Simulation summary

the product complex of the gas-phase protolysis Ir(CH2CHCH2)(CO)3 + HCOOH → Ir(HCOO)(CO)3 + CH3CHCH2, singlet by ωB97M-V//ωB97X-D3(BJ) (remark: not checked against measurements) → ΔH(298 K) relative to separated reactants -63.3 kJ/mol
product complex for the gas-phase ligand-exchange reaction ZnCl2 + Al(CH3)3 → Zn(CH3)Cl + Al(CH3)2Cl, singlet by r²SCAN-D4//ωB97X-D3(BJ) (remark: not checked against measurements) → ΔH(298 K) relative to separated reactants -159.7 kJ/mol
reactant complex of the gas-phase oxidative addition Ru(PhEt) + H2O → RuH(PhEt)(OH), triplet; PhEt: ethylbenzene by r²SCAN-D4//ωB97X-D3(BJ) (ωB97X-V for some structures) (remark: not checked against measurements) → ΔH(298 K) relative to separated reactants -60.8 kJ/mol
prereaction complex for the ligand exchange Rh(CH2CHCH2)3(g) + AlCl3(g) → Rh(CH2CHCH2)2Cl(g) + Al(CH2CHCH2)Cl2(g), singlet by PW6B95-D3(BJ)//ωB97X-D3(BJ) (remark: not checked against measurements) → ΔH(298 K) relative to separated reactants -77.4 kJ/mol
complex formed between MoO2Br2 and SiH(NH2)3 in the gas phase before they react to yield MoH(O)2Br and SiBr(NH2)3, singlet; second reactant: a molecular model of a hydride on nitride; surface modeled: silicon nitride by r²SCAN-D4//ωB97X-D3(BJ) (remark: not checked against measurements) → ΔH(298 K) relative to separated reactants -61.5 kJ/mol
the reactant complex of the gas-phase ligand exchange AlCl3 + SiH3N(CH3)2 → Al(N(CH3)2)Cl2 + SiH3Cl, singlet by ωB97M-V//ωB97X-D3(BJ) (remark: not checked against measurements) → ΔH(298 K) relative to separated reactants -157.9 kJ/mol
reactant-side complex on the gas-phase abstraction pathway from WOF4 + H to WOF3 + HF, doublet by PBE0-D3(BJ)//ωB97X-D3(BJ) (remark: not checked against measurements; strong spin-orbit coupling is left out) → ΔH(298 K) relative to separated reactants 0.5 kJ/mol
prereaction complex for the ligand exchange Ti(CH3)Cl3(g) + BH3(g) → TiHCl3(g) + BH2CH3(g), singlet by PW6B95-D3(BJ)//ωB97X-D3(BJ) (remark: not checked against measurements) → ΔH(298 K) relative to separated reactants -73.0 kJ/mol
reactant complex of the gas-phase reaction RuCp2 + C6H5OH → Ru(OC6H5)Cp + CpH, singlet; second reactant: a molecular model of a phenolic hydroxyl; surface modeled: an oxidised carbon mask, or a resist by PW6B95-D3(BJ)//ωB97X-D3(BJ) (remark: not checked against measurements) → ΔH(298 K) relative to separated reactants -31.4 kJ/mol
an intermediate of the gas-phase ligand exchange RhCl3 + Al(C2H5)3 → Rh(C2H5)Cl2 + Al(C2H5)2Cl, singlet, with both the old and the new bonds by ωB97M-V//ωB97X-D3(BJ) (remark: not checked against measurements; a ground state's spin is unsure) → ΔH(298 K) relative to separated reactants -307.4 kJ/mol
reactant complex (RC) of the oxidative addition Ni(CO)3(g) + HI(g) → NiHI(CO)3(g), singlet by PW6B95-D3(BJ)//ωB97X-D3(BJ) (ωB97X-V for some structures) (remark: not checked against measurements) → ΔH(298 K) relative to separated reactants -24.1 kJ/mol
reactant complex (RC) for the insertion reaction NbI5 + SiCl2 → Nb(SiCl2I)I4 in the gas phase, singlet by r²SCAN-D4//ωB97X-D3(BJ) (remark: not checked against measurements) → ΔH(298 K) relative to separated reactants -47.2 kJ/mol
reactant complex of the gas-phase oxidative addition Ru(C2H5)Cp(CO) + NH3 → RuH(C2H5)(NH2)Cp(CO), singlet by r²SCAN-D4//ωB97X-D3(BJ) (remark: not checked against measurements) → ΔH(298 K) relative to separated reactants -50.1 kJ/mol
reactant complex of the gas-phase protolysis Rh(Me-amd)(CO)2 + HI → RhI(CO)2 + HMe-amd, singlet; HMe-amd: N,N'-dimethylacetamidine, Me-amd: N,N'-dimethylacetamidinate by r²SCAN-D4//ωB97X-D3(BJ) (remark: not checked against measurements) → ΔH(298 K) relative to separated reactants -51.5 kJ/mol
an intermediate of the gas-phase ligand exchange Rh(acac)(cod) + Al(CH3)3 → Rh(CH3)(cod) + Al(acac)(CH3)2, singlet, with both the old and the new bonds; acac: acetylacetonate, cod: 1,5-cyclooctadiene by ωB97M-V//ωB97X-D3(BJ) (remark: not checked against measurements) → ΔH(298 K) relative to separated reactants -83.2 kJ/mol
reactant complex of the gas-phase abstraction Ru(C2H5)Cp(CO)2 + Cl → Ru(C2H4)Cp(CO)2 + HCl, doublet by PW6B95-D3(BJ)//ωB97X-D3(BJ) (remark: not checked against measurements) → ΔH(298 K) relative to separated reactants -92.8 kJ/mol
entrance-channel complex of the gas-phase IrCl3 + CH3OH → Ir(CH3O)Cl2 + HCl protolysis, triplet by ωB97M-V//ωB97X-D3(BJ) (remark: not checked against measurements; strong spin-orbit coupling is left out) → ΔH(298 K) relative to separated reactants -132.1 kJ/mol
reactant complex of the gas-phase abstraction TiCpCl3 + SiH3 → TiCpCl2 + SiH3Cl, doublet by PW6B95-D3(BJ)//ωB97X-D3(BJ) (remark: not checked against measurements) → ΔH(298 K) relative to separated reactants -9.5 kJ/mol
an intermediate of the gas-phase reaction WCl5 + Si(NH2)4 → W(NHSi(NH2)3)Cl4 + HCl, doublet, whose only reacting bonds are the old H-N and the new W-N; second reactant: a molecular model of an amino group; surface modeled: silicon nitride by ωB97M-V//ωB97X-D3(BJ) (ωB97X-V for some structures) (remark: not checked against measurements; strong spin-orbit coupling is left out) → ΔH(298 K) relative to separated reactants -45.0 kJ/mol
intermediate formed when NbCl5 undergoes gas-phase ligand exchange with BH3 to yield NbHCl4 and BH2Cl, singlet, with both the old and the new bonds by PW6B95-D3(BJ)//ωB97X-D3(BJ) (remark: not checked against measurements) → ΔH(298 K) relative to separated reactants -81.0 kJ/mol
product complex for the gas-phase ligand-exchange reaction SiBr4 + AlH3 → SiHBr3 + AlH2Br, singlet by PW6B95-D3(BJ)//ωB97X-D3(BJ) (remark: not checked against measurements) → ΔH(298 K) relative to separated reactants -115.9 kJ/mol
reactant complex of the gas-phase ligand exchange MoOCl4 + SiH3N(CH3)2 → MoO(N(CH3)2)Cl3 + SiH3Cl, singlet by PBE0-D3(BJ)//ωB97X-D3(BJ) (remark: not checked against measurements) → ΔH(298 K) relative to separated reactants -51.6 kJ/mol
the product complex of the gas-phase reaction CH3CH2OH + Si(O)(OSiH3)3 → CH3CHOH + Si(OH)(OSiH3)3, doublet; second reactant: a molecular model of a non-bridging oxygen, which is an Si-O radical; surface modeled: silica by r²SCAN-D4//ωB97X-D3(BJ) (remark: not checked against measurements) → ΔH(298 K) relative to separated reactants -154.2 kJ/mol
the product complex of the gas-phase ligand exchange NbCl5 + Zn(C2H5)2 → Nb(C2H5)Cl4 + Zn(C2H5)Cl, singlet by PBE0-D3(BJ)//ωB97X-D3(BJ) (remark: not checked against measurements) → ΔH(298 K) relative to separated reactants -111.2 kJ/mol
the product complex of the gas-phase protolysis Cu(acac)2 + HCl → Cu(acac)Cl + Hacac, doublet; Hacac: acetylacetone (enol), acac: acetylacetonate by r²SCAN-D4//ωB97X-D3(BJ) (remark: not checked against measurements) → ΔH(298 K) relative to separated reactants -35.3 kJ/mol
the reactant complex of the gas-phase reaction CH3CH2OH + Si(O)(OSiH3)3 → CH3CHOH + Si(OH)(OSiH3)3, doublet; second reactant: a molecular model of a non-bridging oxygen, which is an Si-O radical; surface modeled: silica by PBE0-D3(BJ)//ωB97X-D3(BJ) (remark: not checked against measurements) → ΔH(298 K) relative to separated reactants -36.3 kJ/mol
intermediate of the gas-phase ligand exchange Ru(Me-amd)2(CO)2 + Al(CH3)3 → Ru(Me-amd)(CH3)(CO)2 + Al(Me-amd)(CH3)2, singlet, with both the old and the new bonds; Me-amd: N,N'-dimethylacetamidinate by PBE0-D3(BJ)//ωB97X-D3(BJ) (remark: not checked against measurements) → ΔH(298 K) relative to separated reactants -81.7 kJ/mol
product complex for the gas-phase protonolysis reaction Pt(CH2CHCH2)2 + HCOOH → Pt(CH2CHCH2)(HCOO) + CH3CHCH2, singlet by PW6B95-D3(BJ)//ωB97X-D3(BJ) (remark: not checked against measurements) → ΔH(298 K) relative to separated reactants -54.2 kJ/mol
the reactant complex of the gas-phase oxidative addition MoCp(CO)(NO) + H2O → MoHCp(OH)(CO)(NO), singlet by r²SCAN-D4//ωB97X-D3(BJ) (ωB97X-V for some structures) (remark: not checked against measurements) → ΔH(298 K) relative to separated reactants -96.4 kJ/mol
product complex of the gas-phase ligand exchange GeCl4 + Al(N(CH3)2)3 → GeCl3N(CH3)2 + Al(N(CH3)2)2Cl, singlet by r²SCAN-D4//ωB97X-D3(BJ) (remark: not checked against measurements) → ΔH(298 K) relative to separated reactants -164.7 kJ/mol
product complex of the gas-phase protolysis Ir(acac)(CO)2 + HI → IrI(CO)2 + Hacac, singlet; Hacac: acetylacetone (enol), acac: acetylacetonate by PBE0-D3(BJ)//ωB97X-D3(BJ) (remark: not checked against measurements) → ΔH(298 K) relative to separated reactants -72.1 kJ/mol
pre-reaction adduct Ru(C6H6)·C6H5OH that goes on to form RuH(OC6H5)(C6H6) in the gas phase, triplet; second reactant: a molecular model of a phenolic hydroxyl; surface modeled: an oxidised carbon mask, or a resist by r²SCAN-D4//ωB97X-D3(BJ) (ωB97X-V for some structures) (remark: not checked against measurements) → ΔH(298 K) relative to separated reactants -137.1 kJ/mol